When InGa3Sn2 in Cmcm is calculated with r²SCAN, the ε1 at 633 nm is -25 and the ε″(633 nm) is 21.

When Ca2LaY in P4mm, No. 99 is calculated with r²SCAN, the ε1 at 633 nm is -7.7 and the ε″(633 nm) is 14.

We ran r²SCAN on La2Ni4ZnP3 in P-4m2, No. 115 and found that its ε1 at 633 nm is 1.7 and its ε″(633 nm) is 13.

We ran r²SCAN on Ba2CaAu4Sn3 in P-4m2, No. 115 and found that its ε1 at 633 nm is 0.07 and its ε″(633 nm) is 20.